Simulation summary

At the ωB97X-D3(BJ) level, gaseous Bi(OH)2⁻ (singlet, anion of: dihydroxobismuth) shows a central atom–ligand distance d(Bi–O) of 2.150 Å and an angle O-Bi-O of 96 °.